Calculated properties

formula, symmetry, theory, result
YCo2Ga2B, "P4/mmm, #123", r²SCAN + SOC, magnetocrystalline anisotropy coefficient -0.13 MJ/m³; MAE -0.034 meV per magnetic atom
Cr3MnAl2, "P4mm, #99", r²SCAN + SOC, magnetocrystalline anisotropy coefficient -0.099 MJ/m³; MAE -0.013 meV per magnetic atom
MoFeIr2, "I4/mmm, #139", r²SCAN + SOC, magnetocrystalline anisotropy coefficient -0.43 MJ/m³; MAE -0.15 meV per magnetic atom
Mg2Ga3CrS8, R-3m, r²SCAN + SOC, magnetocrystalline anisotropy coefficient -0.0026 MJ/m³; MAE -0.0044 meV per magnetic atom
VPd6Bi, "P4/mmm, #123", r²SCAN + SOC, magnetocrystalline anisotropy coefficient 1.73 MJ/m³; MAE 1.4 meV per magnetic atom
WMnNi6, "P4/mmm, #123", r²SCAN + SOC, magnetocrystalline anisotropy coefficient -0.67 MJ/m³; MAE -0.38 meV per magnetic atom
BaNi3Cu2, "P6/mmm, #191", r²SCAN + SOC, magnetocrystalline anisotropy coefficient -0.35 MJ/m³; MAE -0.067 meV per magnetic atom
CoNi8Cu2, "C2/m, #12", r²SCAN + SOC, magnetocrystalline anisotropy coefficient 0.36 MJ/m³; MAE 0.029 meV per magnetic atom; μ₀H_a 1.2 T; magnetic hardness parameter κ 0.92; upper limit of the energy product 106 kJ/m³
VMn4Ni15, P4/mmm, r²SCAN + SOC, magnetocrystalline anisotropy coefficient -0.059 MJ/m³; MAE -0.0059 meV per magnetic atom
Ti2CoAs, "P2_1/m, #11", r²SCAN + SOC, magnetocrystalline anisotropy coefficient 0.0017 MJ/m³; MAE 0.0006 meV per magnetic atom
Y3Co2Ag, "P4/mmm, #123", r²SCAN + SOC, magnetocrystalline anisotropy coefficient -0.16 MJ/m³; MAE -0.063 meV per magnetic atom
TiCoIn5, "P4/mmm, #123", r²SCAN + SOC, magnetocrystalline anisotropy coefficient 0.15 MJ/m³; MAE 0.065 meV per magnetic atom
Fe2Ga, "P-62m, #189", r²SCAN + SOC, magnetocrystalline anisotropy coefficient 0.069 MJ/m³; MAE 0.0081 meV per magnetic atom; μ₀H_a 0.11 T; magnetic hardness parameter κ 0.18; upper limit of the energy product 129 kJ/m³
Ti6FeRh, "I4/mmm, #139", r²SCAN + SOC, magnetocrystalline anisotropy coefficient -0.12 MJ/m³; MAE -0.094 meV per magnetic atom
Ti3Mn2Au, P4/mmm, r²SCAN + SOC, magnetocrystalline anisotropy coefficient -1.32 MJ/m³; MAE -0.38 meV per magnetic atom
BaCoRhAs2, "I-4m2, #119", r²SCAN + SOC, magnetocrystalline anisotropy coefficient 0.13 MJ/m³; MAE 0.083 meV per magnetic atom
FeCo2Ir9, "P4/mmm, #123", r²SCAN + SOC, magnetocrystalline anisotropy coefficient 4.66 MJ/m³; MAE 1.6 meV per magnetic atom
Ni5Ge, Cmmm, r²SCAN + SOC, magnetocrystalline anisotropy coefficient 0.57 MJ/m³; MAE 0.046 meV per magnetic atom; μ₀H_a 3.7 T; magnetic hardness parameter κ 2.19; upper limit of the energy product 30 kJ/m³
Y2Fe2Ga2C, "C2/m, #12", r²SCAN + SOC, magnetocrystalline anisotropy coefficient 0.80 MJ/m³
GdNbO4, "P2/c, #13", r²SCAN + SOC, magnetocrystalline anisotropy coefficient 0.019 MJ/m³; MAE 0.0089 meV per magnetic atom
MnPd5Au2, "Pbam, #55", r²SCAN + SOC, magnetocrystalline anisotropy coefficient 0.65 MJ/m³; MAE 0.50 meV per magnetic atom
CaEuH2Br2, "P4mm, #99", r²SCAN + SOC, magnetocrystalline anisotropy coefficient 0.71 MJ/m³; MAE 0.54 meV per magnetic atom; μ₀H_a 2.7 T; magnetic hardness parameter κ 1.41; upper limit of the energy product 89 kJ/m³
HfMnCo2, "P4/mmm, #123", r²SCAN + SOC, magnetocrystalline anisotropy coefficient 0.15 MJ/m³; MAE 0.017 meV per magnetic atom
LaYCo2Si2, "P4mm, #99", r²SCAN + SOC, magnetocrystalline anisotropy coefficient 0.19 MJ/m³; MAE 0.065 meV per magnetic atom